{"compound": "Ga3TiPt4Ge4", "space_group": "P-43m", "method": "DFT (r2SCAN)", "remark": "without LO-TO splitting", "maximum zone-center phonon frequency (no LO-TO splitting) [cm^-1]": 275}
{"compound": "Hf3TiPd2", "space_group": "P4mm", "system": "-2.4% biaxial strain in the (001) plane", "method": "MACE-MPA-0 (machine-learned potential)", "remark": "without LO-TO splitting", "maximum zone-center phonon frequency (no LO-TO splitting) [cm^-1]": 240}
{"compound": "SnHf2GeO8", "space_group": "C222", "method": "DFT (r2SCAN)", "remark": "without LO-TO splitting", "maximum zone-center phonon frequency (no LO-TO splitting) [cm^-1]": 837}
{"compound": "YGe3", "space_group": "Cmcm", "system": "-1% uniaxial strain parallel to [010]", "method": "CHGNet 0.3.0 (machine-learned potential)", "remark": "without LO-TO splitting", "maximum zone-center phonon frequency (no LO-TO splitting) [cm^-1]": 187}
{"compound": "K2NiF4-type Ca2SiO4", "system": "[001]–[100] shear strain: +4.5%", "method": "vdW-DF3-opt1", "remark": "without LO-TO splitting", "maximum zone-center phonon frequency (no LO-TO splitting) [cm^-1]": 743}
{"compound": "ReBi2CuO6", "space_group": "C2/m", "method": "DFT-PBEsol", "remark": "without LO-TO splitting", "maximum zone-center phonon frequency (no LO-TO splitting) [cm^-1]": 755}
{"compound": "GeSe2", "space_group": "Pa-3", "system": "same cell size and shape as PbSe2", "method": "DFT-PBEsol", "remark": "without LO-TO splitting", "maximum zone-center phonon frequency (no LO-TO splitting) [cm^-1]": 244}
{"compound": "NbTiWSi6", "space_group": "P2", "method": "PET-OMAD-S (machine-learned potential)", "remark": "without LO-TO splitting", "maximum zone-center phonon frequency (no LO-TO splitting) [cm^-1]": 400}
{"compound": "InLa2Te", "space_group": "Cmcm", "method": "PET-MAD-S 1.6 (machine-learned potential)", "remark": "without LO-TO splitting", "maximum zone-center phonon frequency (no LO-TO splitting) [cm^-1]": 149}
{"compound": "Al4Cu3Ru", "space_group": "P4/mmm", "method": "DFT-PBEsol", "remark": "without LO-TO splitting", "maximum zone-center phonon frequency (no LO-TO splitting) [cm^-1]": 415}
{"compound": "AlInS3", "space_group": "R3c", "method": "PET-OMAD-S (machine-learned potential)", "remark": "without LO-TO splitting", "maximum zone-center phonon frequency (no LO-TO splitting) [cm^-1]": 366}
{"compound": "HfLi2Br2I4", "space_group": "C2/m", "method": "PET-OMat-S (machine-learned potential)", "remark": "without LO-TO splitting", "maximum zone-center phonon frequency (no LO-TO splitting) [cm^-1]": 285}
{"compound": "ZrTeHCl", "space_group": "R3m", "method": "BEEF-vdW", "remark": "without LO-TO splitting", "maximum zone-center phonon frequency (no LO-TO splitting) [cm^-1]": 1094}
{"compound": "Sn3H12GaN", "space_group": "R3m", "method": "HSE06+D3", "remark": "without LO-TO splitting", "maximum zone-center phonon frequency (no LO-TO splitting) [cm^-1]": 1989}
{"compound": "NbReMo2Se8", "space_group": "Pmm2", "system": "+3% biaxial strain in the (010) plane, other dimensions held", "method": "rVV10", "remark": "without LO-TO splitting", "maximum zone-center phonon frequency (no LO-TO splitting) [cm^-1]": 290}
{"compound": "ordered Cd0.25Zn0.75O", "space_group": "R3m", "method": "DFT-PBEsol", "remark": "without LO-TO splitting", "maximum zone-center phonon frequency (no LO-TO splitting) [cm^-1]": 566}